Calculations on the strontium–tantalum complex (Sr_{Hf}–Ta_{Hf}) in Hf1 O2 in Pca2_1, no. 29 (charge 0, spin 1/2, about C1 symmetry, nucleus: O with 1 O at 2.08 Å and 4 Hf at 2.19 to 2.31 Å, 2.08 Å from the atom with the most spin) with r2SCAN on HSE06 geometries (remark: this charge is never the stable one; the electron may be partly the host's own) yield a quadrupole coupling eQVzz/h of ¹⁷O of -5.25 MHz and a net spin on the atom (in its Voronoi cell) of 0.349 electrons.